Computed values

1. TlNbOBr4 (C2): r²SCAN+rVV10 magnetic moment 0.00 μB/atom
2. Ba2ScInS5 (Cmc21): PBE magnetic moment 0.00 μB/atom
3. TiAl2 (I41/amd): r2SCAN magnetic moment 0.00 μB/atom
4. monoclinic RuReBr2Cl4 (C2/m): r²SCAN+rVV10 magnetic moment 0.00 μB/atom
5. Gd3Pt2Au4In3 (I4/mmm): r2SCAN magnetic moment 0.60 μB/atom
6. tetragonal TaMoN (P4/nmm): r²SCAN+rVV10 magnetic moment 0.00 μB/atom
7. KCrO2 (P63/mmc): r²SCAN+U magnetic moment 0.00 μB/atom
8. rhombohedral Ba2YBiO6 (R-3): PBE magnetic moment 0.00 μB/atom
9. Cu3VO4 (I-42m): r²SCAN+U magnetic moment 0.00 μB/atom
10. tetragonal Sc2Rh5GaB2 (P4/mbm): PBE magnetic moment 0.00 μB/atom
11. rhombohedral Na4ClF5 (R-3m): r²SCAN+rVV10 magnetic moment 0.00 μB/atom
12. monoclinic V5F12 (P2): r²SCAN+rVV10 (remark: the magnetic order is undecided) magnetic moment 0.18 μB/atom
13. La2ReO5N (Pc): r2SCAN magnetic moment 0.00 μB/atom
14. tetragonal Cs3Tl2Cd2F13 (I4/mmm): r2SCAN magnetic moment 0.00 μB/atom
15. hexagonal SrIrSn (P-62m): r2SCAN magnetic moment 0.00 μB/atom
16. trigonal ThSiI (P-3m1): r²SCAN+rVV10 magnetic moment 0.00 μB/atom
17. tetragonal InI2 (I41): PBE magnetic moment 0.00 μB/atom
18. orthorhombic Ca6MgNiSn (Immm): r2SCAN magnetic moment 0.00 μB/atom
19. BaBiBS4 (C2/m): PBE magnetic moment 0.00 μB/atom
20. Ba2PdZn3As4 (P-4m2): r²SCAN+rVV10 magnetic moment 0.00 μB/atom
21. triclinic Fe4F11 (P1): r²SCAN+U magnetic moment 0.07 μB/atom
22. HfNi5 (F-43m): r2SCAN magnetic moment 0.24 μB/atom
23. orthorhombic Ag2CrO4 (Fddd): PBE magnetic moment 0.00 μB/atom
24. orthorhombic NiMn2O4 (Cmc21): r²SCAN+U magnetic moment 0.00 μB/atom [measured: NiMn2O4 (phase not stated): saturation moment per atom = 0.25 μB (4.2 K, cation distribution parameter y = 0.93)]